Computed values

At the HSE06 level, a CaPtCuGa2(100) slab (space group I-4m2) (8.2 Å film) shows a density of states N(E) averaged over approximately E_F ± 0.2 eV of 0.326 states/eV per atom.
At the HISS level, MoCo3Si5 (space group P3m1) shows a density of states N(E) averaged over approximately E_F ± 0.2 eV of 0.147 states/eV per atom.
According to r²SCAN, a MnCo3(0001) slab (space group R-3m) (9.9 Å film) has a density of states N(E) averaged over approximately E_F ± 0.2 eV of 1.044 states/eV per atom and a near-E_F spin polarization of -50.56 %.
According to PBEsol, a GdOs2Si2(100) slab (space group I4/mmm) (4.1 Å film) has a density of states N(E) averaged over approximately E_F ± 0.2 eV of 0.978 states/eV per atom and a near-E_F spin polarization of 7.22 %.
At the PBEsol level, the (100) surface of SrPdMnGe2 (space group I-4m2) (4.3 Å film) shows a density of states N(E) averaged over approximately E_F ± 0.2 eV of 0.622 states/eV per atom, a near-E_F spin polarization of 5.13 % and a largest atomic spin magnetic moment of 3.531 μB.
At the HSE06+D3(BJ) level, a sheet of NbSnS2Se2 (space group C2/m) (2 layers) shows a density of states N(E) averaged over approximately E_F ± 0.2 eV of 0.268 states/eV per atom.
At the r²SCAN level, a ruthenium dioxide(100) slab (space group P4_2/mnm) (4.5 Å film) shows a density of states N(E) averaged over approximately E_F ± 0.2 eV of 0.858 states/eV per atom.
According to PBEsol, a (11-20) film of InAu2SbBi2 (about 9 Å thick (on the ordered crystal's own axes), with Al for the outermost In) has a density of states N(E) averaged over approximately E_F ± 0.2 eV of 0.458 states/eV per atom.